{"formula": "W2Mo2S7Se", "sg": "Pm", "case": "-1.5% biaxial strain in the (001) plane", "xc": "MACE-MPA-0+D3(BJ) (machine-learned potential)", "elastic strain energy [meV atom⁻¹]": 8.714, "average in-plane stress (σxx + σyy)/2 (tensile > 0) [GPa]": -5.316}
{"formula": "ZrSnO4 (zirconium tin oxide)", "sg": "C2, #5", "case": "(001) in-plane biaxial strain of +0.5%", "xc": "r²SCAN", "elastic strain energy [meV atom⁻¹]": -0.071, "average in-plane stress (σxx + σyy)/2 (tensile > 0) [GPa]": 0.096}